Calculated properties

r2SCAN+rVV10 run on PdTe (space group P42/m), (112) facet finished: surface formation energy = 0.73 J m-2
r2SCAN+rVV10 run on CaMgTl (space group Pnma) finished: shear modulus = 20 GPa, modulus of elasticity = 51 GPa
r²SCAN run on Ta2NiGa3 (space group P63/mmc) finished: bulk modulus B = 191 GPa
HSE run on ordered Mg0.5Cd0.5SnP2 (space group I-4) finished: theoretical minimum direct energy gap = 1.67 eV, theoretical band gap with SOC = 1.65 eV
r2SCAN+rVV10 run on Y5As2Se (space group Pnma) finished: heat of formation = -1.32 eV atom⁻¹
HSE run on Zn3TeO6 (space group R-3) finished: heat of formation = -1.33 eV atom⁻¹
r²SCAN run on Fe4Rh3 (space group C2/m), (311) facet finished: work function φ = 4.74 eV
HSE06 with spin-orbit coupling run on AuGeTe (space group Pmn21) finished: theoretical bandgap energy = 0.00 eV